Computed values

| Formula | Space group | System | Method | Remark | Result | expt. |
|---|---|---|---|---|---|---|
| AgBiS2 | No. 62 | - | r2SCAN | - | bulk modulus 40 GPa | - |
| Nb3OSnTi5 | No. 20 | (041) surface plane | PBEsol | - | surface energy 2.17 J/m² | - |
| O4SiZn2-II | - | - | r2SCAN+rVV10 | - | density 4.70 g/cm³; energy above competing phases -19 meV/atom; cohesive energy 5.06 eV/atom | O4SiZn2 (willemite, R-3): density = 4 g/cm³ (specific gravity of mineral) |
| AlCo2SbTa2 | No. 122 | - | r2SCAN+rVV10 | - | shear modulus 107 GPa; Young's modulus 270 GPa | - |
| monoclinic LaTaO4 | P21/c | - | r2SCAN | - | density 7.78 g/cm³; energy above competing phases -56 meV/atom; cohesive energy 7.37 eV/atom | - |
| YZrRe2Os2 | Cmc21 | (021) surface | r2SCAN | - | surface energy 2.59 J/m² | - |
| CaO6SiTe | No. 149 | - | r2SCAN+rVV10 | - | bulk modulus 134 GPa | - |
| NiMnO2 | R-3m | - | r2SCAN | - | energy of formation -1.53 eV per atom | - |
| Zr3Ta2Zn3C | P63/mcm | (21-30) surface | PBEsol | - | surface energy 2.10 J/m² | - |
| AgCs2S4V | No. 70 | - | r2SCAN | - | energy of formation -1.17 eV per atom | - |
| ε-CoSi | - | - | r2SCAN | - | energy of formation -0.48 eV per atom | formation enthalpy = -24 kcal/mol, or -0.52 eV/atom (FeSi type) |
| LiSiB | F-43m | - | r2SCAN | - | net moment 0.00 μB per atom | - |
| FLa8NO8S2 | No. 10 | - | r2SCAN | - | bulk modulus 107 GPa | - |
| CeO6RuSr2 | No. 14 | (11-2) surface plane, on: cation | r2SCAN | with the H2O split | adsorption energy of H2O on a metal or metalloid ion -1.68 eV; adsorption energy of CO on a metal or metalloid ion less that of H2O -0.15 eV | - |
| chalcopyrite CuGaTe2 | No. 122 | hydrogen interstitial (H_i) | r2SCAN, against HSE06's band edges | - | defect's donor level, below the conduction-band bottom 0.75 eV; defect's acceptor level, above the valence-band top 0.57 eV; defect's deepest level, from the nearer band edge 0.57 eV; formation energy of interstitial H⁺ at the valence-band top 1.53 eV | - |
| CsIn2Al2Sb3Te2 | P-4m2 | - | r2SCAN+rVV10 | - | volume 34.3 Å³ per atom | - |
| BiAlO3 | Pcca | - | DD-RSH-CAM with spin-orbit coupling | - | calculated excess of the least direct gap over the band gap by DD-RSH-CAM 0.00 eV | - |
| B4C2SrTh | No. 166 | (10-17) surface plane | r2SCAN | - | surface energy 1.32 J/m² | - |
| AlB4LiO12Sn2 | No. 148 | neutral missing oxygen atom (v_O) | r2SCAN | - | change of the net moment by a vacancy 0.00 μB | - |
| Zn2Be3Te5 | P21 | (001) surface | r2SCAN | - | surface energy 0.33 J/m² | - |
| CHfW | No. 156 | - | r2SCAN | - | density 14.81 g/cm³; cohesive energy 7.76 eV/atom; states at Fermi level 0.204 per eV per atom | - |
| Er3PrS6 | No. 11 | - | r2SCAN | - | density 5.96 g/cm³; energy above competing phases -12 meV/atom | - |
| Tl2SnO3 | Cmcm | - | r2SCAN | - | energy of formation -1.14 eV per atom | - |
| TiFeOs2Al2 | Cmmm | (110) surface | r2SCAN | - | work function 4.28 eV | - |